First-principles data

With r2SCAN+U, we obtain for Sr3YCoO6 [R-3c] a Sr c-axis RMS displacement at 298 K of 0.071 Å, a square root of the mean-square displacement (MSD) of Sr along an axis normal to c at 298 K of 0.072 Å, an Y c-axis RMS displacement at 298 K of 0.055 Å, a square root of the mean-square displacement (MSD) of Y along an axis normal to c at 298 K of 0.064 Å, a Co c-axis RMS displacement at 298 K of 0.053 Å and a square root of the mean-square displacement (MSD) of Co along an axis normal to c at 298 K of 0.058 Å.